DFT results

Formula; Space group; System; Method; Remark; Result
tetragonal Al2SbAs; I-42d; Ni_Al; r²SCAN+rVV10 with HSE06 band edges; -; "number of unpaired electrons per defect of charge +1 0.00; number of unpaired electrons per defect of charge 0 3; number of unpaired electrons per defect of charge -1 2; number of unpaired electrons per defect of charge -2 1"
MnSc2Se4; Fd-3m; (110) surface, ending in half a plane of Sc over Se, from the bulk band edges; r2SCAN; -; electron affinity χ 4.31 eV
ZnSb2O4; P42/mbc; N on O's site, site 8g at 0.18 0.68 0.25; r²SCAN with HSE06 band edges; -; "triple donor level (2+/3+) above E_v 0.33 eV; triple donor level (2+/3+) below E_c 3.30 eV; acceptor level (−/0) above E_v 1.27 eV; acceptor level (−/0) below E_c 2.35 eV"
monoclinic Li6Ho(BO3)3; P2_1/c; V_Li, Wyckoff 4e, x = 0.43, y = 0.0, z = 0.32; r²SCAN with HSE06 band edges; further charges may be stable; "zero-phonon line (ZPL) for electron capture at q = 0 4.97 eV; relaxation energy for electron capture in charge state 0 1.67 eV; avg. phonon energy (e⁻ capture at q = 0) 90 meV; lower limit on the Huang–Rhys factor for electron capture by a center of charge 0 18.5; classical barrier for electron capture by multiphonon emission at a center of charge 0 1.64 eV; luminescence peak if a centre of charge 0 captures an electron radiatively 3.31 eV"
Cs3SbS3; P213; (100) surface, ending in S over 2 Cs; r²SCAN+rVV10; -; "filled surface-state position with respect to the VB maximum 0.18 eV; tensile surface stress τ averaged over in-plane directions 0.3 N/m"
orthorhombic CsTaB2O6 (100) surface; Pmn2_1; terminated by O over O and B; r2SCAN; -; Δz of surface O (positive away from the slab center) -0.10 Å
Ca2Rh4ZnGa3; P-4m2; (100) surface, ending in CaRh2Ga2 over CaRh2ZnGa and, on the other side, ending in CaRh2ZnGa over CaRh2Ga2; r2SCAN; -; "averaged surface energy E_surf 1.37 J m-2; average tensile surface stress (τ_11 + τ_22)/2 0.8 N/m"
4H-SiC; P63mc; Li on C's site, site 2a at 0 0 0.19; HSE06; further charges may be stable; luminescence band width at room temperature for capture of an electron by the defect with charge +2 0.46 eV
beta-tantalum heminitride (0001) surface; -; terminated by a half-occupied layer of N over 3 Ta; r2SCAN; -; specific surface energy 2.82 J m-2
Cu3TaTe3Se; R3m; (11-20) surface, ending in Te over half a plane of Cu and CuTaTeSe, from the bulk band edges; r²SCAN+rVV10; -; ionization energy 4.48 eV
CuAu-ordered InAlAs2; P-4m2; In vacancy, in the growth that favours it most; r²SCAN+rVV10 with HSE06 band edges; -; formation energy with the Fermi level at midgap 2.74 eV
Sr3CoIrO6; C2/c; -; r²SCAN+U; -; V/N 13.5 Å³/atom
orthorhombic ZnSiN2; Pna21; Li on Zn's site; HSE06; further charges may be stable; "acceptor level (−/0) above E_v 0.59 eV; acceptor level (−/0) below E_c 4.24 eV"
Bi4F15; R-3c; -; r2SCAN; -; heat of formation -2.29 eV/atom
cubic Rb2KBiF6 (110) surface; Fm-3m; terminated by 2 F over Rb2KBiF2, from the bulk band edges; HSE06; -; ionization energy 6.61 eV
gallium mononitride (GaN); -; Co hopping between interstitial positions, 2+ charge state, unpaired electrons: 3; HSE06; -; ΔE_m for migration in the (0 0 1) plane 1.30 eV
rutile (titanium(IV) oxide); -; In_Ti; HSE06; further charges may be stable; "donor level (0/+) above E_v 0.00 eV; donor level (0/+) below E_c 3.40 eV; acceptor level (−/0) above E_v 0.26 eV; acceptor level (−/0) below E_c 3.14 eV"
AgMg2InSe4; Cm; interstitial H, in the growth that favours it most; r²SCAN+rVV10 with HSE06 band edges; further charges may be stable; "defect formation energy of the +1 charge state for E_F at the valence band edge 0.68 eV; defect formation energy of the -1 charge state for E_F at the valence band edge 2.81 eV"
orthorhombic DyFeC2; Amm2; dilute Cu dopant; r2SCAN; it replaces Fe; "enthalpy of solution at saturation 0.50 eV; volume change 0.6 Å³ per solute atom"
Ta6MoPt; I4/mmm; (101) surface, ending in half a plane of Pt over Ta; r2SCAN; -; specific surface energy 3.03 J m-2
monoclinic Nd2CoMnO6 (10-1) surface; P2_1/c; terminated by O over O and O; r²SCAN+U; -; Δz of surface O (positive away from the slab center) -0.22 Å
zincblende boron nitride; -; S hopping between interstitial positions, neutral charge state; RPA+ on r²SCAN's orbitals; this method missed its lab check; E_mig for diffusion in three dimensions 4.74 eV
(TaxV1−x)2O5 (x = 0.875); C2/c; random-alloy phase; r2SCAN; -; "ΔH_mix 9.3 meV per atom; Ω (regular solution model) 0.297 eV per shared site; density ρ 8.25 g/cm^3; (V − V_Vegard)/V_Vegard 0.2 %"
tetragonal cerium(IV) orthosilicate (CeSiO4); I4_1/amd; Y_Ce; HSE06; further charges may be stable; "transition level (−/+) above E_v 0.44 eV; transition level (−/+) below E_c 2.74 eV"